Calculations on H_i⁰ in tetragonal MnRu2As (manganese ruthenium arsenide) in P4/mmm (32-atom host supercell) with BEEF-vdW yield a density of states within about 0.4 eV of the Fermi level of 0.611 states/eV per atom, a spin polarisation near the Fermi level of 52.00 %, a net spin moment of the cell of 30.63 μB and a largest spin moment on one atom of 3.325 μB.

With HSEsol, we obtain for orthorhombic Ni2InSn intermetallic in Pmm2 a density of states within about 0.4 eV of the Fermi level of 0.353 states/eV per atom.

Calculations on Ag_Ni in orthorhombic RhCo3Ni2Al6 intermetallic in Fmmm (1-in-4 replacement) with LDA yield a density of states within about 0.4 eV of the Fermi level of 0.590 states/eV per atom, a net spin moment of the cell of 0.037 μB and a largest spin moment on one atom of 0.011 μB.

With WC, we obtain for Pd_Pt (next to 6 Cu, 2 In and 4 Pt) in monoclinic Pt3Cu2In intermetallic in C2/m (1-in-18 replacement) a density of states within about 0.4 eV of the Fermi level of 0.397 states/eV per atom.

Calculations on FeSc2Si2 in Immm with r2SCAN+rVV10 yield a density of states within about 0.4 eV of the Fermi level of 0.592 states/eV per atom.

Calculations on orthorhombic HfSb3 (hafnium antimonide) in Cmcm with LDA yield a density of states within about 0.4 eV of the Fermi level of 0.390 states/eV per atom.

Calculations on tetragonal Mn3Co4Ga intermetallic in I4/mmm with GAM yield a density of states within about 0.4 eV of the Fermi level of 1.122 states/eV per atom, a spin polarisation near the Fermi level of -25.57 % and a largest spin moment on one atom of 3.243 μB.

With optB88-vdW, we obtain for cubic Ba2SrCa intermetallic in F-43m a density of states within about 0.4 eV of the Fermi level of 1.477 states/eV per atom.

Calculations on Lu4Co2Sn5 in C2/m with HSE06 yield a density of states within about 0.4 eV of the Fermi level of 0.401 states/eV per atom.

Calculations on tetragonal NbNiAl2 intermetallic in I-4m2 with HSE06 yield a density of states within about 0.4 eV of the Fermi level of 0.620 states/eV per atom.

Calculations on N_i⁰ in tetragonal Sr3CaZn2 intermetallic in P4/mmm (24-atom host supercell) with EV93 yield a density of states within about 0.4 eV of the Fermi level of 0.780 states/eV per atom.

With MS1, we obtain for H_i⁰ in tetragonal Ag8P (silver phosphide) in I4/mmm (27-atom host supercell) a density of states within about 0.4 eV of the Fermi level of 0.287 states/eV per atom.

Calculations on Hg_Ga in tetragonal LaAuGa2Al4 intermetallic in P4/mmm (1-in-8 replacement) with r2SCAN+SOC yield a density of states within about 0.4 eV of the Fermi level of 0.213 states/eV per atom.

With PBEsol, we obtain for Ru substituting for Fe (site 1 of 2) in Fe6AlGe in P-6m2 (1 in 18) a density of states within about 0.4 eV of the Fermi level of 0.881 states/eV per atom, a spin polarisation near the Fermi level of -14.50 %, a net spin moment of the cell of 35.57 μB and a largest spin moment on one atom of 2.169 μB.

Calculations on V_Pt⁰ (site 3 of 4) in tetragonal ZrTi2Pt9 intermetallic in P4/mmm (24-atom host supercell) with PBEsol (remark: doubtful: the average over energy may be far from the value at the Fermi level itself, and can even change the other way) yield a density of states within about 0.4 eV of the Fermi level of 0.593 states/eV per atom.

Calculations on cubic Mg7In intermetallic in Fm-3m with HSEsol (remark: doubtful) yield a density of states within about 0.4 eV of the Fermi level of 0.353 states/eV per atom.

With PBEsol+SOC, we obtain for P_C in rock salt niobium carbide in Fm-3m (1-in-16 replacement) a density of states within about 0.4 eV of the Fermi level of 0.346 states/eV per atom.

Calculations on ZrCu2Ga in Fm-3m with BEEF-vdW yield a density of states within about 0.4 eV of the Fermi level of 0.319 states/eV per atom.

Calculations on Te_i⁰ in triclinic TaMo3Se4Te4 in P1 (24-atom host supercell) with optB88-vdW (remark: doubtful: the cells may differ in a second way, such as a distortion that only some of them made, so their differences needn't come from the stated change) yield a density of states within about 0.4 eV of the Fermi level of 0.257 states/eV per atom.

Calculations on Rh_Au in tetragonal TiAu2 intermetallic in I4/mmm (1-in-18 replacement) with r2SCAN yield a density of states within about 0.4 eV of the Fermi level of 0.503 states/eV per atom, a spin polarisation near the Fermi level of 23.43 %, a net spin moment of the cell of 2.562 μB and a largest spin moment on one atom of 0.517 μB.

With r2SCAN, we obtain for cubic Mo6NiRh intermetallic in Pm-3 a density of states within about 0.4 eV of the Fermi level of 1.119 states/eV per atom, a shear modulus (Hill average) of 101.8 GPa, a Young's modulus (Hill average) of 271.4 GPa, an energy of mixing from Mo3Rh and Mo3Ni in the Pm-3n structure of 7.621 meV/atom, a Poisson's ratio (Hill average) of 0.333 and a longitudinal speed of sound in a polycrystal of 6.283 km/s.

With r2SCAN, we obtain for tetragonal Cu15In4 intermetallic in P4/mmm a density of states within about 0.4 eV of the Fermi level of 0.300 states/eV per atom.

Calculations on Bi_Se (site 6 of 9) in triclinic Ti2Sn3SSe9 in P1 (1-in-18 replacement) with HSE06+D3(BJ) yield a density of states within about 0.4 eV of the Fermi level of 0.100 states/eV per atom.

Calculations on tetragonal Zr4MoIn3 intermetallic in P4/mmm with OFR2 yield a density of states within about 0.4 eV of the Fermi level of 0.650 states/eV per atom.